Interstitial O at the Ga core of the 30° Shockley partial in GaAs (gallium monoarsenide) (F4̄3m) (Burgers vector 1/6⟨112⟩, line along ⟨110⟩, glide plane (111), core structure: glide set, with its core atoms paired along the line, one defect per 16.0 Å of line) was studied in HSE06 on r2SCAN geometries (remark: not checked against measurements), where its most stable charge state at the dislocation core with the Fermi level at mid-gap equals 0.00 e, its ground-state charge of the defect in bulk material away from the dislocation, EF at the middle of the band gap equals 0.00 e and its (0/-2) transition level above the bulk valence band maximum for the defect in bulk material equals 1.26 eV.

amorphous Si₂N₂O with one added Au atom (Fermi energy at midgap) was studied in HSE06 on r2SCAN geometries (remark: not checked against measurements; a learned potential made the glass; no lower charge was tried), where its thermodynamically stable charge state equals -1 e.

Within HSE06 on r2SCAN geometries, amorphous ZrO₂ with one added Ir atom (Fermi energy at midgap) (remark: not checked against measurements; a learned potential made the glass) is found to have a thermodynamically stable charge state of 3 e.

W on Si's site at the C core of the 90° Shockley partial in SiC (carborundum) (F4̄3m) (Burgers vector 1/6⟨112⟩, line along ⟨110⟩, glide plane (111), core structure: glide set, with the double-period reconstruction, one defect per 12.3 Å of line) was studied in HSE06 on r2SCAN geometries (remark: not checked against measurements), where its most stable charge state at the dislocation core with the Fermi level at mid-gap equals 0.00 e, its ground-state charge of the defect in bulk material away from the dislocation, EF at the middle of the band gap equals 1 e, its core-site defect level (+2/0) above bulk Ev equals 0.76 eV, its core-site defect level (0/-1) above bulk Ev equals 2.20 eV, its (+2/+1) transition level above the bulk valence band maximum for the defect in bulk material equals 1.10 eV and its (+1/0) transition level above the bulk valence band maximum for the defect in bulk material equals 1.76 eV.

amorphous Ge₂As₃Se₅ with one added Rh atom (Fermi energy at midgap) was studied in DD-PBE0 on r2SCAN geometries (remark: not checked against measurements; a learned potential made the glass; no lower charge was tried; the guest binds to a flaw of the glass in some cells), where its thermodynamically stable charge state equals -1 e.

Interstitial Hf at the 90° Shockley partial in Si (elemental silicon) (Fd3̄m) (Burgers vector 1/6⟨112⟩, line along ⟨110⟩, glide plane (111), core structure: glide set, with the single-period reconstruction, one defect per 15.4 Å of line) was studied in HSE06 on r2SCAN geometries (remark: not checked against measurements), where its most stable charge state at the dislocation core with the Fermi level at mid-gap equals 1 e, its ground-state charge of the defect in bulk material away from the dislocation, EF at the middle of the band gap equals 1 e, its core-site defect level (+2/+1) above bulk Ev equals 0.37 eV, its core-site defect level (+1/0) above bulk Ev equals 0.59 eV, its (+3/+2) transition level above the bulk valence band maximum for the defect in bulk material equals 0.07 eV and its (+2/+1) transition level above the bulk valence band maximum for the defect in bulk material equals 0.25 eV.

Within r2SCAN, amorphous Si₄O₅N₂ with one added La atom (Fermi energy at midgap) (remark: not checked against measurements; a learned potential made the glass) is found to have a thermodynamically stable charge state of 1 e.

amorphous BN (sp²-bonded) containing one interstitial Ni atom (Fermi energy at midgap) was studied in PBEsol on r2SCAN geometries (remark: not checked against measurements; the glass is a bond-switching model), where its thermodynamically stable charge state equals 0.00 e.

amorphous TeO₂ with one added Li atom (Fermi energy at midgap) was studied in HSE06 on r2SCAN geometries (remark: not checked against measurements; a learned potential made the glass), where its thermodynamically stable charge state equals 1 e.

Within HSE06 on r2SCAN geometries, S on Sb's site at the Sb core of the 90° Shockley partial in GaSb (gallium(III) antimonide) (F4̄3m) (Burgers vector 1/6⟨112⟩, line along ⟨110⟩, glide plane (111), core structure: glide set, with the double-period reconstruction, one defect per 17.3 Å of line) (remark: not checked against measurements; an electronic state is unsure) is found to have a most stable charge state at the dislocation core with the Fermi level at mid-gap of -1 e and a ground-state charge of the defect in bulk material away from the dislocation, EF at the middle of the band gap of 1 e.

Within r2SCAN+rVV10 on r2SCAN geometries, an extra Y atom in phosphosilicate glass with one P to eight Si (Fermi level at mid-gap) (remark: not checked against measurements; the glass is a bond-switching model) is found to have a thermodynamically stable charge state of 1 e.

F on N's site at the threading edge (a-type) dislocation in GaN (P63mc) (Burgers vector 1/3⟨11-20⟩, line along [0001], glide plane (1-100), core structure: 5/7 ring, one defect per 10.4 Å of line) was studied in HSE06 on r2SCAN geometries (remark: not checked against measurements), where its most stable charge state at the dislocation core with the Fermi level 51% of the way up the gap equals 0.00 e, its lowest-formation-energy charge state in the bulk crystal, EF − EV = 51% of Eg equals 2 e and its (+2/0) transition level above the bulk valence band maximum for the defect in bulk material equals 2.68 eV.

Interstitial Ge at the 90° Shockley partial in Ge (germanium) (Fd3̄m) (Burgers vector 1/6⟨112⟩, line along ⟨110⟩, glide plane (111), core structure: glide set, with the single-period reconstruction, one defect per 16.1 Å of line) was studied in HSE06 on r2SCAN geometries (remark: not checked against measurements; an electronic state is unsure), where its most stable charge state at the dislocation core with the Fermi level at mid-gap equals 0.00 e, its ground-state charge of the defect in bulk material away from the dislocation, EF at the middle of the band gap equals 0.00 e, its core-site defect level (0/-2) above bulk Ev equals 0.54 eV and its (+2/0) transition level above the bulk valence band maximum for the defect in bulk material equals 0.34 eV.

amorphous HfO₂ with one added Ti atom (Fermi energy at midgap) was studied in DD-PBE0 on r2SCAN geometries (remark: not checked against measurements; a learned potential made the glass), where its thermodynamically stable charge state equals 4 e.

Within r2SCAN+rVV10 on r2SCAN geometries, an extra Y atom in amorphous In2O3 (Fermi level at mid-gap) (remark: not checked against measurements; a learned potential made the glass) is found to have a thermodynamically stable charge state of 3 e.

Within HSE06 on r2SCAN geometries, As on N's site at the perfect screw dislocation in BN (boron nitride) (F4̄3m) (1/2⟨110⟩ Burgers vector, ⟨110⟩ line direction, most stable core configuration found, defect spacing 10.2 Å along the line) (remark: not checked against measurements) is found to have a most stable charge state at the dislocation core with the Fermi level at mid-gap of 0.00 e, a ground-state charge of the defect in bulk material away from the dislocation, EF at the middle of the band gap of 0.00 e, a core-site defect level (+2/0) above bulk Ev of 2.02 eV, a core-site defect level (0/-2) above bulk Ev of 4.18 eV, a (+2/+1) transition level above the bulk valence band maximum for the defect in bulk material of 0.07 eV and a (+1/0) transition level above the bulk valence band maximum for the defect in bulk material of 0.77 eV.

Within r2SCAN+rVV10 on r2SCAN geometries, an added Rh atom in a-SiCN:H (H content 21 at.%) (Fermi energy at midgap) (remark: not checked against measurements; the glass is a bond-switching model; no lower charge was tried; the guest binds to a flaw of the glass in some cells) is found to have a thermodynamically stable charge state of -1 e.

Within HSE06 on r2SCAN geometries, Sn on C's site at the 30° Shockley partial in C (carbon) (Fd3̄m) (Burgers vector 1/6⟨112⟩, line along ⟨110⟩, glide plane (111), core structure: glide set, with its core atoms paired along the line, one defect per 10.1 Å of line) (remark: not checked against measurements) is found to have a most stable charge state at the dislocation core with the Fermi level at mid-gap of 0.00 e, a ground-state charge of the defect in bulk material away from the dislocation, EF at the middle of the band gap of 0.00 e, a core-site defect level (+1/0) above bulk Ev of 0.26 eV, a core-site defect level (0/-1) above bulk Ev of 4.12 eV and a core-site defect level (-1/-2) above bulk Ev of 4.34 eV.

Within DD-PBE0 on r2SCAN geometries, amorphous WO₃ with one added In atom (Fermi energy at midgap) (remark: not checked against measurements; a learned potential made the glass) is found to have a thermodynamically stable charge state of 3 e.

Within PBEsol on r2SCAN geometries, a-SiOₓ with x = 1.5 and one extra W atom (Fermi energy at midgap) (remark: not checked against measurements; the glass is a bond-switching model; no lower charge was tried) is found to have a thermodynamically stable charge state of 0.00 e.

Within DD-PBE0 on r2SCAN geometries, an extra Au atom in organosilicate glass (SiCOH) with one methyl group to each Si (Fermi level at mid-gap) (remark: not checked against measurements; the glass is a bond-switching model; this method may prefer other sites) is found to have a thermodynamically stable charge state of 1 e.

Within PBEsol on r2SCAN geometries, an extra Pb atom in hydrogenated amorphous silicon nitride (SiN:H) with 20% H (Fermi level at mid-gap) (remark: not checked against measurements; the glass is a bond-switching model; no lower charge was tried; the guest binds to a flaw of the glass in some cells) is found to have a thermodynamically stable charge state of 0.00 e.

Within r2SCAN, Nb interstitial in hydrogenated amorphous silicon nitride (a-SiN:H, 20 at.% H) (Fermi energy at midgap) (remark: not checked against measurements; the glass is a bond-switching model; no lower charge was tried) is found to have a thermodynamically stable charge state of 0.00 e.